CuAsSe2 [Pnma] by MACE-MPA-0+D3(BJ) (machine-learned potential) => bulk modulus 50 GPa